Simulation summary

Formula	Space group	System	Method	Remark	Result
reaction Rh(acac)(cod)* → Rh(cyclo[CH2CH2CHCHCH2CHCHCH])(acac)* + H* on Rh(211) precovered with 11.2 B per nm²	-	1.78 nm² cell, acac: acetylacetonate, cod: 1,5-cyclooctadiene	RPBE//rev-vdW-DF2	the barrier may be far too high, as the path may not begin at the reactant's lowest pose; the clean surface was searched harder than the layer; it binds differently on the clean surface	coverage-induced shift of the transition-state energy from its clean-surface value, both relative to the gas phase 1.25 eV
amorphous mixed oxide of indium, gallium and zinc in the atomic proportions 3:1:1	-	Ga atom (bonded to 4 O; to 5 O without the defect; 3.26 Å from the defect) at interstitial H (charge +1; as a hydroxyl; nearest metals Zn at 2.3 Å, Zn at 2.5 Å, In at 2.6 Å, In at 2.8 Å and In at 2.8 Å)	HSE06 on r2SCAN geometries	such values missed their lab check; a learned potential made the glass; includes a lasting rearrangement of the glass	C_Q(⁷¹Ga) -13.8 MHz
gas-phase abstraction Rh(MeCp)(chd) + Cl → Rh(cyclo[CH2CHCHCHCHCH])(MeCp) + HCl	-	chd: 1,3-cyclohexadiene	ωB97M-V//ωB97X-D3(BJ)	this method missed its lab check on transition metals' reaction enthalpies	enthalpy change of the reaction at 298 K -93.0 kJ mol⁻¹; reaction Gibbs energy Δ_rG at 100 °C and 1 bar -106.4 kJ mol⁻¹; reaction Gibbs energy Δ_rG at 200 °C and 1 bar -110.1 kJ mol⁻¹; reaction Gibbs energy Δ_rG at 300 °C and 1 bar -113.8 kJ mol⁻¹; reaction Gibbs energy Δ_rG at 400 °C and 1 bar -117.4 kJ mol⁻¹
adsorbed Si₂Cl₆ → adsorbed SiCl₂SiCl₃ + adsorbed Cl on Ni/Si-terminated NiSi(111) bearing 0.6 iPr-dad ligands per nm²	-	1.54 nm² cell, iPr-dad: 1,4-diisopropyl-1,4-diazabutadiene	RPBE//rev-vdW-DF2	-	apparent activation energy relative to the gas-phase reactant 1.47 eV
BBr₂CH₃ + Al(CH₃)₃ → BBr(CH₃)₂ + Al(CH₃)₂Br (gas-phase ligand exchange)	-	-	PBE0-D3(BJ)//ωB97X-D3(BJ)	not checked against measurements	enthalpy barrier at 298 K with respect to the free reactants on the singlet potential energy surface -15.1 kJ mol⁻¹
unsupported (100) nanosheet comprising 6 cationic layers of orthorhombic Pca21-ZrO₂	-	polar axis c, 1×2 cell, bare, doped with 1 Ce for Zr per 51 Å² cell, dopants in the second cation layer	one-shot HSE06 on r2SCAN+rVV10 orbitals and geometries	not checked against measurements	dopant solution energy per Ce atom, fluorite CeO₂ consumed and monoclinic ZrO₂ released 0.413 eV per Ce
sublimation Er2(C2H12B2N)6(s) → Er2(C2H12B2N)6(g) (C2H12B2N has SMILES [BH3-][N+]([BH3-])(C)C)	-	molecular crystal, space group Pna21, 4 formula units per primitive cell, an ordered model of a disordered crystal	PBE0-D4//rev-vdW-DF2	the same calculation in rev-vdW-DF2 missed its lab check on differences between like compounds	static-lattice sublimation energy 168.9 kJ mol⁻¹; molar enthalpy of sublimation at T = 298 K, taken as the electronic sublimation energy minus 2RT 163.9 kJ mol⁻¹; van der Waals (D4) contribution to the static-lattice sublimation energy 173.9 kJ mol⁻¹
CH3O adsorbed on Ru(10-15) precovered with 2.2 tmm per nm²	-	1.35 nm² cell, tmm: trimethylenemethane	rev-vdW-DF2	the layer rearranges into a lower form than its reference; the search may have missed a lower arrangement of the layer	net adsorbate charge (Bader partitioning of the electron density) -0.50 e; change in surface work function after adsorption -0.13 eV; top harmonic vibrational frequency of the adsorbed species 2979 cm-1
tetragonal P42/nmc HfO₂ co-doped with La on 6.25% of cation sites and H on 3.12% of anion sites	-	stress-free, one quasi-random Hf30La2O62H2 cell	HSE06 hybrid DFT	the same calculation in r2SCAN+rVV10 missed its lab check; the tetragonal cell is distorted, and is tetragonal only on average	mean static relative permittivity at constant strain 34.4; smallest principal value of ε_r^S (static) 28.0; intermediate principal value of the clamped static dielectric tensor 36.1; largest principal static dielectric constant at fixed strain 39.1
wurtzite AlN	P63mc	Ni on Al's site, charge -2, spin 1/2, about Cs symmetry, nucleus: Al with 4 N at 1.82 to 1.93 Å, 3.05 Å from the atom with the most spin	PBEsol on HSE06 geometries	-	²⁷Al nuclear quadrupole coupling constant (NQCC) -7.19 MHz; Voronoi atomic spin population ρ 0.001 electrons
Ti_W in freestanding 1L WS₂ (2H phase, biaxial strain ε = −2%)	-	-	r2SCAN+rVV10	-	lowest-energy charge state for a mid-gap Fermi level -1 e
amorphous Ga-Zn oxide (Ga:Zn = 2:1)	-	O atom (neighbours Ga at 1.84 Å (which has 4 O), Ga at 1.90 Å (4 O), Ga at 1.93 Å (4 O); 2.56 Å from the defect) at an O vacancy holding one H (charge +1; as H on metal; the missing O was bonded to 2 Ga and 1 Zn; nearest metals Ga at 1.9 Å, Zn at 2.0 Å, Ga at 2.5 Å, Ga at 2.5 Å and Zn at 3.5 Å)	LAK on r2SCAN geometries	such values missed their lab check; a learned potential made the glass; includes a lasting rearrangement of the glass	C_Q(¹⁷O) 5.22 MHz; EFG asymmetry parameter η 0.02